DFT results

| Crystal | Case | Method | Remark | Binding energy (positive if bound) relative to interstitial H 6.5 Å into the amorphous Al2O3 (Fermi level at mid-gap of monolayer MoS2) [eV] |
|---|---|---|---|---|
| O dangling bond (backed by one Al) with added H near the interface of amorphous Al2O3 on monolayer MoS2 | d_int = 0.3 Å (in a-Al2O3, from interface #2) | HSE06+D3(BJ) | one site in one model; includes a wider rearrangement of the stack; a lower structure may be missing; not checked against measurements | 1.07 |